Calculated properties

Meep, on r2SCAN with the gap of HSE06 gives TaVIr2Ge2 (I-42d) a wire-grid polarisation extinction ratio for 365 nm light of 43.2 dB and a wire-grid transmission for the passed polarisation at 365 nm of 62 %.